Calculated properties

α-cristobalite SiO2(101) with 4.9 F per nm², ligand transfer F* + Sn(CH3)4 → CH3* + SnF(CH3)3, which hands CH3 to a top Si atom (originally bonded to 3 O and 1 F), 1.63 nm² cell by r²SCAN+rVV10 → interatomic C-Si distance in the activated complex (bond made by the reaction) 2.05 angstrom, interatomic Sn-F distance in the activated complex (bond made by the reaction) 2.41 angstrom, tin-carbon distance in the transition-state geometry, for the bond that breaks 2.49 angstrom, fluorine-silicon distance in the transition-state geometry, for the bond that breaks 1.67 angstrom, lower bound on ν‡, the imaginary frequency at the saddle point 84 cm⁻¹